1. InAuHf [P-6m2], germanium atom occupying an indium lattice site, substitution level 1/12: DFT-HSE06 (remark: doubtful: it includes the strain energy of another functional's geometry) substitution energy -0.28 eV
2. Fe3ZrGe2 [P6_3/mmc], nickel atom occupying an iron lattice site (14-fold site), substitution level 1/18: DFT-r2SCAN substitution energy 0.52 eV
3. MgGeP2 [I-42d], Hf substituting for Mg, 1 in 8: DFT (LDA) (remark: doubtful: it includes the strain energy of another functional's geometry) substitution energy 1.27 eV
4. cubic TiSrO3, iridium atom occupying a titanium lattice site, substitution level 1/8: WC (remark: doubtful: it includes the strain energy of another functional's geometry) substitution energy 7.76 eV
5. Sn4Ge4S3Se5 [Pm], antimony atom occupying a selenium lattice site (site 4 of 5), substitution level 1/10: DFT (LDA) (remark: doubtful: it includes the strain energy of another functional's geometry) substitution energy 1.50 eV
6. Zn2Pu [Fd-3m], tungsten atom occupying a plutonium lattice site, substitution level 1/8: PET-OMat-S (machine-learned potential) substitution energy 2.37 eV
7. NiMgCaGe2 [I-4m2], scandium atom occupying a calcium lattice site, substitution level 1/5: DFT-PBEsol substitution energy -0.11 eV
8. La4SnAsS2 [P2/m], P substituting for As, 1 in 4: r2SCAN+SOC (remark: doubtful: it includes the strain energy of another functional's geometry) substitution energy 0.05 eV
9. D03 GaFe3 [Fm-3m], germanium atom occupying a gallium lattice site, substitution level 1/8: MACE-MPA-0 (machine-learned potential) substitution energy 0.02 eV
10. Al2PdLa2 [C2/m], gallium atom occupying an aluminum lattice site (4-fold site), substitution level 1/12: r2SCAN+rVV10 substitution energy -0.23 eV
11. TiCo2Ga [Fm-3m], Sc substituting for Ti, 1 in 8: DFT-r2SCAN substitution energy 0.62 eV
12. VLuO4 [C2/c], platinum atom occupying a lutetium lattice site, substitution level 1/4: r2SCAN+D3(BJ)-ATM substitution energy 11.56 eV
13. Nb3TaHf2N6 [P3m1], lead atom occupying a hafnium lattice site (site 1 of 2), substitution level 1/8: DFT-PBEsol substitution energy 7.22 eV
14. WRh3 [P63/mmc], Pd substituting for W, 1 in 6: DFT-r2SCAN substitution energy 1.43 eV
15. Sn2TaS2Se4 [P3m1], chlorine atom occupying a sulfur lattice site (next to 3 Ta), substitution level 1/8: rev-vdW-DF2 substitution energy -0.64 eV
16. La8P3NS3 [R-3m], chlorine atom occupying a sulfur lattice site, substitution level 1/6: DFT-r2SCAN substitution energy 0.71 eV
17. HgSbP [P3m1], Si substituting for P, 1 in 24: DFT-r2SCAN substitution energy 0.25 eV
18. SnZrS2Te2 [P3m1], indium atom occupying a tin lattice site (next to 6 S), substitution level 1/8: MS-PBEl (remark: doubtful: it includes the strain energy of another functional's geometry) substitution energy -0.33 eV
19. InPd3Hf2 [P-3m1], aluminum atom occupying an indium lattice site, substitution level 1/6: r2SCAN+SOC (remark: doubtful: it includes the strain energy of another functional's geometry) substitution energy -0.43 eV
20. Al7Cu2Sc3 [C2/m], germanium atom occupying an aluminum lattice site (6-fold site), substitution level 1/21: DFT (LDA) (remark: doubtful: it includes the strain energy of another functional's geometry) substitution energy 0.13 eV
21. double perovskite Ba2YSbO6 [Fm-3m], Ti substituting for Y, 1 in 4: DFT-PBEsol substitution energy 2.64 eV
22. Ag2KRbTe2 [P-3m1], cobalt atom occupying a silver lattice site, substitution level 1/8: r2SCAN+rVV10 substitution energy 1.19 eV
23. Al2In4NP5 [Pm], tin atom occupying a phosphorus lattice site (site 4 of 5), substitution level 1/10: r2SCAN+D3(BJ)-ATM (remark: doubtful) substitution energy 2.35 eV
24. Sn3CdPb2S6 [P-1], indium atom occupying a cadmium lattice site, substitution level 1/4: DFT-r2SCAN (remark: doubtful: it includes the strain energy of another functional's geometry) substitution energy 0.49 eV
25. PtCoRh2La6 [R3], silver atom occupying a rhodium lattice site (next to 1 Co and 6 La), substitution level 1/8: r2SCAN+SOC substitution energy 1.57 eV
26. 9R-RuBaO3, rubidium atom occupying a barium lattice site (site 2 of 2), substitution level 1/6: SOGGA (remark: doubtful: it includes the strain energy of another functional's geometry) substitution energy 2.93 eV
27. Rh4FeSi2 [R-3m], zinc atom occupying an iron lattice site, substitution level 1/4: DFT (LDA) (remark: doubtful: it includes the strain energy of another functional's geometry) substitution energy -1.01 eV
28. AlCa2O4 [I4/mmm], zinc atom occupying an aluminum lattice site, substitution level 1/5: r2SCAN+SOC substitution energy 6.62 eV
29. Cu3AsS4 [I-42m], nickel atom occupying an arsenic lattice site, substitution level 1/5: PET-OMat-S (machine-learned potential) substitution energy -0.06 eV
30. Zr2Al4C5 [C2/m], indium atom occupying an aluminum lattice site (site 1 of 2), substitution level 1/12: DFT-PBEsol (remark: doubtful: it relaxed to a cell whose proportions differ from the given one's by over 8%) substitution energy 2.91 eV
31. Nb3Se4 [P63/m], Br substituting for Se (6-fold site), 1 in 24: DFT-PBEsol substitution energy 1.02 eV
32. Sn3CuPd4Sr2 [P-4m2], indium atom occupying a palladium lattice site (site 1 of 3), substitution level 1/16: PET-MAD-S 1.6 (machine-learned potential) substitution energy 0.82 eV